DFT results

Formula  System  Theory  Hf-N Wiberg bond order (bond to the leaving group)  Intrinsic atomic orbital charge on the central Hf [e]  Intrinsic atomic orbital charge on the leaving N [e]  Hf-O Wiberg bond order (forming bond)
first transition state in the aqueous cleavage of the Hf-N bond of Hf(OH)3-NHHf(OH)3 (a cluster model of the oxidised surface of a nitride of Hf) by H2O2 (keeping its O-O bond)  3 further explicit waters, etchant at 1 mol/L, a path on which the metal first binds the new group; at this point: Hf-O forms  ωB97M-V/SMD//B3LYP-D4  0.57  1.80  -0.99  0.08